Calculated properties

Ni$_9$ScMg$_2$ [R$\bar{3}$m], -1% biaxial strain in the (0001) plane; PBEsol; average DOS within approximately ±0.4 eV of the Fermi level: 1.032 states/eV per atom; electron spin polarization in an energy window around E$_F$: -6.65 %; largest on-site spin moment: 0.094 Bohr magnetons; strain energy E$_s$: 2.684 meV/atom; average in-plane stress (tensile positive): -3.198 GPa
Cr$_2$OTeCl$_2$ [Pmmn], at 1 GPa; v2-sregTM; average DOS within approximately ±0.4 eV of the Fermi level: 0.414 states/eV per atom; electron spin polarization in an energy window around E$_F$: 87.50 %; largest on-site spin moment: 3.408 Bohr magnetons
Y$_5$LaAs$_6$ [C2/m], +1% biaxial strain in the (010) plane; r²SCAN; average DOS within approximately ±0.4 eV of the Fermi level: 0.083 states/eV per atom; strain energy E$_s$: 2.538 meV/atom; average in-plane stress (tensile positive): 1.611 GPa
CrW$_4$NbTiTa [Cm]; r²SCAN; average DOS within approximately ±0.4 eV of the Fermi level: 0.845 states/eV per atom
PtCo$_4$ [I4/m], spins 120° spiral; LDA; average DOS within approximately ±0.4 eV of the Fermi level: 2.225 states/eV per atom; largest on-site spin moment: 0.004 Bohr magnetons
C$_2$H$_4$Sb$_4$ [P2$_1$/c], -1% biaxial strain in the (010) plane; rVV10; average DOS within approximately ±0.4 eV of the Fermi level: 0.171 states/eV per atom; strain energy E$_s$: 0.586 meV/atom; average in-plane stress (tensile positive): -0.526 GPa
AlNi$_6$Hf [Amm2]; PBEsol; average DOS within approximately ±0.4 eV of the Fermi level: 0.858 states/eV per atom
Cd$_3$Au$_8$ [C2/m], on the lattice of Au8Ag3; HSE06; average DOS within approximately ±0.4 eV of the Fermi level: 0.240 states/eV per atom